crystal; space group; case; functional; remark; result
Co (cobalt); P6_3/mmc; under [2-1-13] uniaxial tensile stress; GGA-PBEsol; -; stiffness of the softest long-wavelength acoustic wave (at 7.5% tensile strain) 29.5 GPa
NbAl3 (niobium trialuminide); I4/mmm; D0₂₂, uniaxial tension along [100], other stresses relaxed; r²SCAN; -; "stiffness of the softest long-wavelength acoustic wave (at 10% tensile strain) 56.7 GPa; stiffness of the softest long-wavelength acoustic wave (at 12.5% tensile strain) 38.8 GPa"
GaSb (gallium antimonide); F-43m; sheared along [100] on (001), cell otherwise free to relax; r²SCAN; -; stiffness of the softest long-wavelength acoustic wave (at 24.5% shear strain) 0.1 GPa
TiSi2 (titanium disilicide); Cmcm; C49 structure, axes a < c < b, uniaxial tension along [100], other stresses relaxed; r²SCAN; -; "stiffness of the softest long-wavelength acoustic wave (at 10% tensile strain) 51.0 GPa; stiffness of the softest long-wavelength acoustic wave (at 12.5% tensile strain) 13.9 GPa"
ZrC (zirconium carbide); Fm-3m; under [100] uniaxial tensile stress; r²SCAN; past the first instability in r2SCAN; "stiffness of the softest long-wavelength acoustic wave (at 10% tensile strain) 86.5 GPa; stiffness of the softest long-wavelength acoustic wave (at 15% tensile strain) 42.6 GPa"
PtAl2 (platinum dialuminide); Fm-3m; CaF2-type, [100] compression, all other stresses relaxed to zero; r²SCAN; past the first instability in r2SCAN; "stiffness of the softest long-wavelength acoustic wave (at 12% compressive strain) -17.6 GPa; stiffness of the softest long-wavelength acoustic wave (at 20% compressive strain) -137.5 GPa; stiffness of the softest long-wavelength acoustic wave (at 30% compressive strain) -153.7 GPa"